DFT results

[r²SCAN+rVV10] single Ir atom on unsupported 1H-phase MoTe2 monolayer with one substitutional O at an upper-face Te site, relaxed adsorption geometry, approach from above, periodic sheet of 63 atoms: top filled electronic level, measured from the vacuum level on the side where the atom sits = -4.71 eV, absolute LUMO level on the vacuum scale, atom side = -4.29 eV
[r²SCAN+rVV10] single Hf adatom on a free-standing pristine 1T-SnS2 monolayer, adsorption minimum, periodically repeated 48-atom sheet (remark: the spin state depends on the k-mesh): top filled electronic level, measured from the vacuum level on the side where the atom sits = -5.00 eV, absolute LUMO level on the vacuum scale, atom side = -4.88 eV
[r²SCAN+rVV10] single Cr atom on unsupported 1H-phase MoTe2 monolayer with one substitutional O at an upper-face Te site, relaxed adsorption geometry, approach from above, periodic sheet of 63 atoms: top filled electronic level, measured from the vacuum level on the side where the atom sits = -4.21 eV, absolute LUMO level on the vacuum scale, atom side = -3.92 eV
[HSE06+rVV10 on r²SCAN+rVV10 geometries] one Mn atom on defect-free freestanding single-layer 1H-WS2, adsorption minimum, periodically repeated 81-atom sheet: top filled electronic level, measured from the vacuum level on the side where the atom sits = -4.03 eV, absolute LUMO level on the vacuum scale, atom side = -3.69 eV